| crystal | symmetry | theory | result |
|---|---|---|---|
| La1 O6 Tl3 | P2_1/m | r2SCAN | density 9.80 g/cm³; signed distance to the hull of all other phases (positive above) 41 meV per atom; cohesive energy 4.21 eV/atom |
| Cd1 K2 O4 Sn1 | C2 | r²SCAN+rVV10 | density 4.52 g/cm³; signed distance to the hull of all other phases (positive above) 68 meV per atom; cohesive energy 3.90 eV/atom |
| Hf1 Zr1 | P-6m2 | LDA | density 10.51 g/cm³; signed distance to the hull of all other phases (positive above) 30 meV per atom; total DOS at the Fermi energy 0.88 per eV per atom |
| In2 O7 Ti2 | Fd-3m | r2SCAN | density 5.91 g/cm³; signed distance to the hull of all other phases (positive above) 111 meV per atom; cohesive energy 5.62 eV/atom |
| Sr2CuSn6 | Amm2 | r²SCAN+rVV10 | density 6.30 g/cm³; signed distance to the hull of all other phases (positive above) 24 meV per atom; cohesive energy 3.60 eV/atom; total DOS at the Fermi energy 0.34 per eV per atom |
| Ba1 Ca4 Co4 O32 P8 Sr3 | P1 | r²SCAN+U | density 3.89 g/cm³; signed distance to the hull of all other phases (positive above) 21 meV per atom |
| Ca5VO6 | C2/m | r²SCAN+U | density 3.68 g/cm³; signed distance to the hull of all other phases (positive above) 28 meV per atom |
| Cr3 Ga2 Mn1 | P4/mmm | r2SCAN | density 6.94 g/cm³; signed distance to the hull of all other phases (positive above) 68 meV per atom; cohesive energy 3.29 eV/atom; total DOS at the Fermi energy 0.45 per eV per atom |